r2SCAN meta-GGA gives In3PO4 (space group P63, hexagonal) an ω_LO,max of 1011 cm-1.